[r2SCAN+rVV10 on rev-vdW-DF2 geometries] clean cobalt (0001) surface, ordered monolayer of the thiol C4H10S (R-SH → RS* + ½ H2, R = butyl), coverage 5.44 molecules nm⁻², 2 per surface cell (remark: not checked against measurements; uncertain by about 0.2 μB): Δμ_spin of the ferromagnetic slab (coated − uncoated) = 0.1 μB per molecule